Simulation summary

Q: What does r2SCAN meta-GGA give for ordered ZrSn0.5Si1.5 (C2221, orthorhombic)?
A: The bulk modulus is 121 GPa.

Q: What does r2SCAN+U give for ScVMoO7 (P-1)?
A: The bulk modulus is 73 GPa.

Task: estimate the r2SCAN+rVV10 result for La4ZnTe3 (Pm-3m, cubic).
Answer: bulk modulus 57 GPa

Task: estimate the r2SCAN meta-GGA result for FeCo2 (P4/mmm).
Answer: bulk modulus 200 GPa